amorphous In-Ga-Zn-O (In:Ga:Zn = 10:1:1), O atom (neighbours In at 2.13 Å (which has 5 O), In at 2.16 Å (5 O), In at 2.28 Å (6 O), In at 2.42 Å (5 O); 2.72 Å from the defect) at an O vacancy (charge 0; the missing O was bonded to 4 In; nearest metals In at 1.9 Å, In at 2.1 Å, In at 2.3 Å, In at 2.3 Å and In at 3.4 Å); r2SCAN ΔSCF (remark: not checked against measurements; a learned potential made the glass); ΔEB(O 1s) with respect to the pristine-film O average 0.08 eV
amorphous In-Zn oxide (In:Zn = 5:1), O atom (neighbours Zn at 2.01 Å (which has 5 O), In at 2.17 Å (5 O), In at 2.23 Å (6 O), In at 2.31 Å (6 O); 3.99 Å from the defect) at interstitial H (charge -1; as H on metal; nearest metals In at 2.0 Å, In at 2.0 Å, In at 2.7 Å, In at 3.1 Å and In at 3.2 Å); LAK ΔSCF on r2SCAN geometries (remark: not checked against measurements; a learned potential made the glass; usually not the lowest form at this charge; includes a lasting rearrangement of the glass; without the cell's charged background, about 0.2 eV higher per unit of positive charge); ΔEB(O 1s) with respect to the pristine-film O average -0.50 eV
low-density amorphous InGaZnO4 (5.24 g/cm³), O atom (of a hydroxyl; neighbours Ga at 1.85 Å (which has 4 O), In at 2.18 Å (5 O); H at 0.992 Å; 0.99 Å from the defect) at interstitial H (charge -1; as a hydroxyl; nearest metals Ga at 2.5 Å, In at 2.6 Å, Zn at 2.8 Å, In at 3.0 Å and In at 3.1 Å); r2SCAN ΔSCF (remark: a learned potential made the glass; metals trap two of the electrons, and in HSE06 such forms are almost never as stable as charge +1; without the cell's charged background, about 0.2 eV higher per unit of positive charge); ΔEB(O 1s) with respect to the pristine-film O average 0.84 eV
amorphous In-Ga-Zn-O (In:Ga:Zn = 5:1:3), O atom (neighbours Ga at 1.82 Å (which has 4 O), In at 2.08 Å (5 O), In at 2.18 Å (6 O)), non-defective cell, melt-quench realization 3; LAK ΔSCF on r2SCAN geometries (remark: not checked against measurements; a learned potential made the glass); ΔEB(O 1s) with respect to the pristine-film O average 0.00 eV
bixbyite Y2O3, germanium dopant on an yttrium site, charge +1, on the Y site with 6 O at 2.25 to 2.33 Å, atom: O with 1 Ge at 1.82 Å and 3 Y at 2.50 to 2.55 Å, 1.8 Å from the defect; PBEsol ΔSCF on r2SCAN geometries (remark: such values missed their lab check); O 1s binding energy shift with respect to the pristine bulk 1.12 eV
TiN(001)/a-Al2O3/TiN(001) stack with 5.2 extra O atoms per nm², O atom (bonded to 3 Al at 1.76 to 2.13 Å; 3.8 Å into the amorphous Al2O3 from the electrode's outer plane) in a stack; PBEsol ΔSCF on r2SCAN geometries (remark: atoms' shifts narrowly missed their lab check; one small model of the interface; the stack has a lower, rebuilt form; the shift's zero is unsure by a few tenths of an eV); oxygen 1s binding energy minus its average over the amorphous Al2O3 region 3 to 5.5 Å away from the metal -0.20 eV; initial-state contribution to the O 1s core-level shift relative to the mean line in the amorphous Al2O3 at 3 to 5.5 Å from the metal 0.01 eV; screening contribution to the O 1s binding energy shift relative to the average at 3–5.5 Å from the metal in amorphous Al2O3 -0.21 eV
(101) surface of α-cristobalite SiO2 with a single-silanol density of 4.9 nm⁻², O atom (in C3H7Cl3MoO; bonded to C and Mo) of the adsorbed product of the step O-MoCl4* + iPrOH → O-MoCl3(OiPr)* + HCl (earlier: MoCl5 binds at O-H and loses Cl as HCl), at a coverage of 0.61/nm²; r2SCAN ΔSCF on r2SCAN+rVV10 geometries (remark: not checked against measurements; the product may have lower forms); core-level O 1s binding-energy shift (relative to O bonded to H and C in gaseous iPrOH) -0.67 eV; initial-state part of the O 1s shift (relative to O bonded to H and C in gaseous iPrOH) 2.27 eV; final-state (screening) part of the O 1s shift (relative to O bonded to H and C in gaseous iPrOH) -2.94 eV
amorphous In-Ga-Zn-O (In:Ga:Zn = 4:1:1), O atom (neighbours In at 2.10 Å (which has 5 O), In at 2.12 Å (6 O), In at 2.26 Å (6 O), In at 2.28 Å (5 O); 3.62 Å from the defect) at interstitial H (charge -1; as H on metal; nearest metals Zn at 1.7 Å, In at 2.1 Å, Ga at 2.2 Å, In at 3.2 Å and In at 3.7 Å); HSE06 ΔSCF on r2SCAN geometries (remark: not checked against measurements; a learned potential made the glass; usually not the lowest form at this charge; includes a lasting rearrangement of the glass; without the cell's charged background, about 0.2 eV higher per unit of positive charge); ΔEB(O 1s) with respect to the pristine-film O average 0.07 eV
pristine TiN(100), O atom (in MoO2; bonded to Mo, and to Ti of the surface; one of 2 alike) of the adsorbed product of the step MoO2Cl* → MoO2* + Cl* (earlier: MoO2Cl2 dissociates at its bond to Cl), at a coverage of 0.86/nm²; r2SCAN ΔSCF on r2SCAN+rVV10 geometries (remark: not checked against measurements; the product may have lower forms); chemical shift of the oxygen 1s binding energy relative to oxygen bonded to molybdenum in MoO2Cl2 vapour, corrected by adding the work function of the adsorbate-free surface -5.97 eV; O 1s BE shift, initial-state part (adsorbate-free surface WF added, reference: O bonded to Mo in gas-phase MoO2Cl2) -3.11 eV; final-state effect on the O 1s core-electron binding energy shift from O bonded to Mo in gaseous MoO2Cl2, with energy scales aligned by adding the adsorbate-free surface's work function -2.86 eV
amorphous Al2O3/amorphous InGaZnO4 heterostructure, O atom (bonded to 3 Al at 1.78 to 1.89 Å; 2.9 Å from the defect's centre; 5.3 Å into the amorphous Al2O3 from the interface) at an O vacancy with added Cl (charge +1; 5.2 Å into the amorphous Al2O3 from the interface) in a stack; HSE06 ΔSCF (remark: atoms' shifts narrowly missed their lab check; one small model of the interface; the band offset between the layers probably has the wrong sign); O 1s XPS peak shift toward higher binding energy from the average position inside the amorphous InGaZnO4 before the defect is introduced 1.27 eV
anatase TiO2, hydrogen at an interstitial site neighboring a magnesium dopant on a titanium site, charge -1, atom: O with 2 Ti at 1.86 Å and 1 Mg at 2.10 Å, 2.1 Å from the defect; HSE06 ΔSCF on r2SCAN geometries (remark: such values missed their lab check); O 1s binding energy shift with respect to the pristine bulk -0.45 eV
amorphous In-Zn oxide (In:Zn = 1:1), O atom (of a hydroxyl; neighbours Zn at 1.97 Å (which has 4 O), Zn at 2.06 Å (4 O), Zn at 2.46 Å (5 O); H at 1.024 Å; 1.02 Å from the defect) at interstitial H (charge +1; as a hydroxyl; nearest metals Zn at 2.2 Å, Zn at 2.3 Å, In at 2.4 Å, Zn at 2.8 Å and In at 2.9 Å); HSE06 ΔSCF on r2SCAN geometries (remark: a learned potential made the glass; without the cell's charged background, about 0.2 eV higher per unit of positive charge); ΔEB(O 1s) with respect to the pristine-film O average 0.64 eV
MgO, germanium dopant on a magnesium site, charge +2, atom: O with 1 Ge at 1.94 Å and 5 Mg at 2.14 to 2.33 Å, 1.9 Å from the defect; HSE06 ΔSCF on r2SCAN geometries (remark: such values missed their lab check); O 1s binding energy shift with respect to the pristine bulk 1.56 eV
bare Al(111) surface, O atom (bonded to C) of intact adsorbed CO, at a coverage of 0.91/nm²; PBEsol ΔSCF on r2SCAN+rVV10 geometries (remark: not checked against measurements); chemical shift of the oxygen 1s binding energy relative to oxygen bonded to carbon in CO vapour, corrected by adding the work function of the adsorbate-free surface -5.97 eV
pristine p(2×2)-reconstructed Si(100) with buckled dimers, O atom (in C2H5O; bonded to C, and to Si of the surface) of reacted Si(OEt)4 (split into C6H15O3Si (on Si) and C2H5O (on Si)), at a coverage of 0.85/nm²; r2SCAN ΔSCF on r2SCAN+rVV10 geometries (remark: not checked against measurements; other products may be lower); O 1s binding energy shift vs. O bound to C and Si in gaseous Si(OEt)4 -0.85 eV; initial-state part of the O 1s shift (relative to O bonded to C and Si in gaseous Si(OEt)4) 1.24 eV; final-state (screening) part of the O 1s shift (relative to O bonded to C and Si in gaseous Si(OEt)4) -2.09 eV
monoclinic HfO2(010) between TiN(001) electrodes, O atom (bonded to 2 Hf at 1.96 to 2.00 Å and 1 Ti at 2.05 Å; 2.9 Å from the defect's centre; 2.0 Å into the monoclinic HfO2(010) from the electrode's outer plane) at O on N's site (in the electrode's outer plane) in a stack; PBEsol ΔSCF on r2SCAN geometries (remark: atoms' shifts narrowly missed their lab check; one small model of the interface; the stack has a lower, rebuilt form; the shift's zero is unsure by a few tenths of an eV); oxygen 1s core-electron binding energy relative to its average between 3 and 5.5 Å from the metal in defect-free monoclinic HfO2(010) -0.21 eV; O 1s initial-state BE shift relative to the average for atoms between 3 and 5.5 Å from the metal in pristine monoclinic HfO2(010) -0.09 eV; screening part of the O 1s XPS chemical shift, measured from the mean line position 3–5.5 Å away from the metal in (010)-oriented monoclinic HfO2 with the defect absent -0.12 eV
amorphous In-Ga-Zn-O (In:Ga:Zn = 3:1:2), O atom (neighbours Ga at 1.79 Å (which has 4 O), Zn at 1.94 Å (4 O), Zn at 2.05 Å (4 O)), non-defective cell, melt-quench realization 4; r2SCAN ΔSCF (remark: not checked against measurements; a learned potential made the glass); ΔEB(O 1s) with respect to the pristine-film O average 0.12 eV
monoclinic ZrO2, palladium dopant on a zirconium site, charge 0, atom: O with 3 Zr at 2.07 to 2.13 Å, 2.9 Å from the defect; PBEsol ΔSCF on r2SCAN geometries (remark: such values missed their lab check); O 1s BE shift referenced to the same crystallographic site in the pristine host -0.63 eV; O 1s XPS chemical shift vs. the mean of all oxygen sites in the defect-free crystal -0.40 eV
clean (001)-oriented monoclinic HfO2 surface, O atom (in C2H3O; bonded to C, and to Hf of the surface) of reacted acetic acid (split into C2H3O (on Hf and O) and OH (on Hf)), at a coverage of 0.95/nm²; HSE06 ΔSCF on r2SCAN+rVV10 geometries (remark: not checked against measurements; the surface is metastable, as it has a lower form; other products may be lower); O 1s core-level shift (CLS) from the line of O bound to C in gas-phase AcOH -0.07 eV
SiO2 on 4H-SiC(0001) and (000-1), O atom (bonded to 2 Si at 1.65 to 1.66 Å with an angle of 121°; 2.8 Å from the defect's centre; 1.0 Å into the amorphous SiO2 from the interface at the Si face (0001) of 4H-SiC) at an O dangling bond (backed by one Si) with F in place of the O (charge 0; 3.3 Å into the amorphous SiO2 from the interface at the Si face (0001) of 4H-SiC) in a stack; HSE06 ΔSCF (remark: atoms' shifts narrowly missed their lab check; one small model of the interface); XPS binding-energy shift of O 1s from the same atom's defect-free value -0.37 eV
SiO2 on Si0.75Ge0.25(001) strained to Si, O atom (bonded to 2 Si at 1.61 to 1.67 Å with an angle of 130°; 3.5 Å from the defect's centre; 1.3 Å into the amorphous SiO2 from the interface) at an O vacancy with added F (charge 0; spin moment 1 μB; 3.8 Å into the amorphous SiO2 from the interface) in a stack; HSE06 ΔSCF (remark: atoms' shifts narrowly missed their lab check; one small model of the interface; the alloy is an ordered stand-in; the mean of any spin-split line); O 1s XPS peak shift toward higher binding energy from the average position inside the amorphous SiO2 before the defect is introduced -1.08 eV
GaN(10-10), with one NH2 on each top Ga and one H on each top N, O atom (in ClMoO2; bonded to Mo; accepting an H bond from N) of the adsorbed product of the step N-H* + MoO2Cl2 → N-MoO2Cl* + HCl, coverage 1.01 per nm²; HSE06 ΔSCF on r2SCAN+rVV10 geometries (remark: not checked against measurements; the product may have lower forms); O 1s core-level shift (CLS) from the line of O bound to Mo in gas-phase MoO2Cl2 -4.13 eV
monoclinic HfO2(001)/amorphous SiO2 stack, O atom (bonded to 3 Hf at 2.04 to 2.14 Å; 1.8 Å into the monoclinic HfO2 from the interface) in a stack; r2SCAN ΔSCF on HSE06 geometries (remark: atoms' shifts narrowly missed their lab check; one small model of the interface); O 1s BE shift vs. the mean BE inside m-HfO2 -0.09 eV
sapphire (Al2O3), antimony dopant on an aluminum site, charge 0, atom: O with 3 Al at 1.86 to 1.98 Å and 1 Sb at 2.25 Å, 2.2 Å from the defect; HSE06 ΔSCF on r2SCAN geometries (remark: such values missed their lab check); O 1s binding energy shift with respect to the pristine bulk -0.29 eV
amorphous In-Ga-Zn oxide (In:Ga:Zn = 1:1:2), O atom (neighbours Ga at 1.84 Å (which has 4 O), Ga at 1.87 Å (5 O), Zn at 2.02 Å (4 O)), defect-free, quenched sample 4; HSE06 ΔSCF on r2SCAN geometries (remark: not checked against measurements; a learned potential made the glass); ΔEB(O 1s) with respect to the pristine-film O average 0.01 eV
amorphous Al2O3/amorphous InGa3Zn2O8 heterostructure, O atom (bonded to 1 Ga at 1.87 Å, 1 Hf at 1.97 Å and 1 Zn at 2.01 Å; bonded to the added Hf; 1.4 Å into the amorphous InGa3Zn2O8 from the interface) at Hf on Ga's site with added H (charge +2; 2.5 Å into the amorphous InGa3Zn2O8 from the interface) in a stack; HSE06 ΔSCF (remark: atoms' shifts narrowly missed their lab check; one small model of the interface; includes a wider rearrangement of the stack); XPS binding-energy shift of O 1s from the same atom's defect-free value 0.27 eV
amorphous In-Zn oxide (In:Zn = 1:3), O atom (of those within 4 Å) whose 1s level changes most at an O vacancy holding one H (charge -1; with two electrons trapped on metals); LAK ΔSCF on r2SCAN geometries (remark: not checked against measurements; a learned potential made the glass; without the cell's charged background, about 0.2 eV higher per unit of positive charge; most sites may ionize in a larger cell; some sites include a lasting rearrangement of the glass; most sites are probably less stable than at charge +1); mean shift in O 1s core-electron binding energy (ΔCEBE) across 9 sites, measured from the oxygen average in the defect-free film -0.42 eV; O 1s core-level binding energy shift relative to the O average in the defect-free film (minimum over 9 sites) -1.21 eV; ΔBE(O 1s) relative to the O mean in the defect-free film (max of 9 sites) 0.79 eV
bare Rh(111) surface, O atom (bonded to H and C, and to Rh of the surface) of intact adsorbed MeOH, at a coverage of 1.01/nm²; PBEsol ΔSCF on r2SCAN+rVV10 geometries (remark: not checked against measurements); core-level O 1s binding-energy shift (relative to O bonded to H and C in gaseous MeOH, after adding the adsorbate-free surface's work function) -0.96 eV
amorphous In-Ga-Zn oxide (In:Ga:Zn = 2:1:1), O atom (neighbours Ga at 1.88 Å (which has 4 O), Ga at 2.02 Å (5 O), In at 2.15 Å (6 O), In at 2.40 Å (6 O); 2.6 Å from the defect) at an O vacancy (charge +2; the missing O was bonded to 2 Ga and 1 Zn; nearest metals Zn at 2.0 Å, Ga at 2.2 Å, Ga at 2.3 Å, Ga at 2.5 Å and Ga at 3.3 Å); r2SCAN ΔSCF (remark: not checked against measurements; a learned potential made the glass; without the cell's charged background, about 0.2 eV higher per unit of positive charge); ΔEB(O 1s) with respect to the pristine-film O average 0.64 eV
amorphous-phase Ga2O3, O atom (neighbours Ga at 1.82 Å (which has 4 O), Ga at 1.91 Å (5 O), Ga at 1.93 Å (5 O); 2.64 Å from the defect) at an O vacancy (charge +2; the missing O was bonded to 3 Ga; nearest metals Ga at 2.6 Å, Ga at 2.8 Å, Ga at 2.8 Å, Ga at 3.0 Å and Ga at 3.2 Å); HSE06 ΔSCF on r2SCAN geometries (remark: not checked against measurements; a learned potential made the glass; without the cell's charged background, about 0.2 eV higher per unit of positive charge); ΔEB(O 1s) with respect to the pristine-film O average 0.32 eV
amorphous Al2O3/amorphous SiO2 heterostructure, O atom (bonded to 2 Si at 1.67 to 1.81 Å and 1 Al at 1.89 Å; 4.6 Å from the defect's centre; 0.5 Å into the amorphous Al2O3 from the interface) at an O vacancy (charge +2; 1.7 Å into the amorphous SiO2 from the interface) in a stack; r2SCAN ΔSCF on HSE06 geometries (remark: atoms' shifts narrowly missed their lab check; one small model of the interface; atoms move off their sites; not converged with the cell's size); O 1s XPS peak shift toward higher binding energy from the average position inside the amorphous Al2O3 before the defect is introduced 3.25 eV
amorphous Al2O3/amorphous In3GaZn2O8 heterostructure, O atom (bonded to 1 Al at 1.80 Å, 1 Ga at 1.87 Å and 1 In at 2.20 Å; 0.2 Å into the amorphous Al2O3 from the interface) in a stack; HSE06 ΔSCF (remark: atoms' shifts narrowly missed their lab check; one small model of the interface; includes this model's interface dipole); O 1s CLS vs. mean BE inside a-In3GaZn2O8 0.81 eV